Simulation summary

Ti2PtAl3 (P63/mmc) was studied in DFT (PBEsol), where its volume equals 15.4 Å³/atom. Mg₄NbRh₅ (#123) was studied in DFT (PBEsol), where its volume equals 14.9 Å³/atom.